DFT results

We ran ωB97M-V/SMD//B3LYP-D4 on Si–Si bond rupture in aqueous medium with F⁻ as the etching species (silicon represented by the cluster Si(OH)3–SiH2OH) (3 further explicit waters, etchant at 1 mol/L, associative path) (remark: this method missed its lab check) and found that its Gibbs energy of the first intermediate relative to the separated reactants (adduct, 25 °C) is 18.4 kJ/mol and its Gibbs energy of the third transition state relative to the separated reactants (H transfer, 25 °C) is 28.8 kJ/mol.